First-principles data

(101)-oriented α-cristobalite SiO2 with a single-silanol surface concentration of 4.9 × 10¹⁴ cm⁻², C atom (in C10H26HfN3; bonded to 2 H, N and C; one of 5 alike) of the adsorbed product of the step O-Hf(NEt2)3* → O-Hf(NHEt)(NEt2)2* + CH2=CH2 (earlier: Hf(NEt2)4 binds at O-H and loses NEt2 as HNEt2), coverage 0.61 × 10¹⁴ cm⁻² / PBEsol ΔSCF on r²SCAN+rVV10 geometries (remark: not checked against measurements; the product may have lower forms) / core-level C 1s binding-energy shift (relative to C bonded to 2 H, N and C in gaseous Hf(NEt2)4): 0.13 eV